Simulation summary

GGA-PBE predicts that α-Ta5Si3 (space group I4/mcm) has a lattice constant a of 6.557 Å, a lattice constant c of 11.94 Å, a density of 12.80 g/cm³ and a mean distance to the nearest neighbour of 2.573 Å. Measurements on it find a = 9.88 Å (T1, tetragonal) and a density of 13.03 g/cm³ (α, B3Cr5 type).
PBE+U predicts that MnSeO₃F (space group P2₁/c, monoclinic) has a lattice constant a of 4.990 Å, a lattice constant b of 5.526 Å, a lattice constant c of 12.21 Å and a β of the conventional cell of 105.9 °.
GGA-PBEsol gives NdB₆ (space group Pm3̄m, cubic) (P = 2.5 GPa) a lattice constant a of 4.085 Å, a density of 5.092 g/cm³, a mean distance to the nearest neighbour of 1.824 Å and a mean distance from the Nd site to its 24 nearest neighbours of 3.001 Å. In experiments on NdB6 (CaB6 type, Pm-3m) at ambient pressure, a = 4.126 Å (single crystal, X-ray diffraction). In experiments on NdB6 (cubic, Pm-3m) at ambient pressure, the density is 4.93 g/cm³ (298 K).
GGA-PBE predicts that Hf2ZrC2N (space group P3m1) has a lattice constant a of 3.278 Å, a lattice constant c of 8.023 Å, a density of 10.81 g/cm³ and a mean distance to the nearest neighbour of 2.296 Å.
GGA-PBEsol predicts that NaLiBa6N2 (space group P-6m2) (+3% biaxial strain in the (0001) plane) has a lattice constant a of 8.504 Å, a lattice constant c of 6.828 Å, a density of 3.424 g/cm³, a mean distance to the nearest neighbour of 3.023 Å, a shortest distance from Na to its first shell of neighbours of 4.266 Å and a longest distance from Na to its first shell of neighbours of 4.419 Å.
r²SCAN gives Mg₂Cd₆S₃Se₅ (space group Cm, monoclinic) a lattice constant a of 28.52 Å, a lattice constant b of 4.246 Å, a lattice constant c of 7.354 Å, a density of 4.687 g/cm³, a mean distance to the nearest neighbour of 2.556 Å and a β of the conventional cell of 104.9 °.
GGA-PBEsol predicts that YSc₂N₃ (space group I4/mmm, tetragonal) (-2.25% (110) biaxial strain) has a lattice constant a of 3.254 Å, a lattice constant c of 13.47 Å, a density of 5.145 g/cm³, a mean distance to the nearest neighbour of 2.169 Å, a shortest distance from N to its first shell of neighbours of 2.123 Å and a longest distance from N to its first shell of neighbours of 2.340 Å.
rev-vdW-DF2 predicts that PbSiSe₃ (space group R3m, rhombohedral) (-1.6% (0001) biaxial strain) has a lattice constant a of 3.605 Å, a lattice constant c of 33.16 Å, a density of 6.304 g/cm³, a mean distance to the nearest neighbour of 2.618 Å, a shortest distance from Se to its first shell of neighbours of 2.514 Å and a longest distance from Se to its first shell of neighbours of 2.765 Å.
GGA-PBEsol gives CSi₃ (space group P3m1, trigonal) (-1.2% strain applied along the [0001] axis) a lattice constant a of 3.374 Å, a lattice constant c of 5.854 Å, a density of 2.770 g/cm³, a mean distance to the nearest neighbour of 2.015 Å, a shortest distance from Si to its first shell of neighbours of 1.903 Å and a longest distance from Si to its first shell of neighbours of 2.333 Å.
GGA-PBE predicts that TaNbSe5 (space group Cm) (+3% uniaxial strain along [001]) has a lattice constant a of 10.22 Å, a lattice constant b of 8.580 Å, a lattice constant c of 6.891 Å, a density of 4.838 g/cm³, a mean distance to the nearest neighbour of 2.402 Å and a shortest distance from Ta to its first shell of neighbours of 2.359 Å.
GGA-PBEsol gives SnSi₃CGe₃ (space group Amm2, orthorhombic) a lattice constant a of 3.652 Å, a lattice constant b of 8.222 Å, a lattice constant c of 9.798 Å, a density of 4.886 g/cm³, a mean distance to the nearest neighbour of 2.228 Å and a shortest distance from Ge to its first shell of neighbours of 2.391 Å.
GGA-PBEsol gives PdCuNiSn (space group Pmm2, orthorhombic) a lattice constant a of 4.363 Å, a lattice constant b of 5.430 Å, a lattice constant c of 4.740 Å, a density of 10.27 g/cm³ and a mean distance to the nearest neighbour of 2.655 Å.